Task: estimate the LDA result for Gd-doped wurtzite GaN with Gd on 8.33% of cation sites ((0001) film, in-plane biaxial strain +1%, a single quasi-random Ga44Gd4N48 configuration) (remark: not checked against measurements).
Answer: static permittivity perpendicular to c (at fixed strain) 10.70 and static permittivity along c (at fixed strain) 12.09

Task: estimate the PBEsol result for the polar o-phase of Hf0.25Zr0.75O2 (Pca2₁) (σ = 0, one Zr24Hf8O64 SQS supercell, coherent polarization reversal with polar/spacer layer exchange) (remark: the same calculation in r2SCAN+rVV10 missed its lab check; another path to the same state is lower; real films switch at far lower fields).
Answer: intrinsic coercive field from the path's steepest slope (forward) 16.8 MV/cm and intrinsic coercive field from the path's steepest slope (backward) 16.8 MV/cm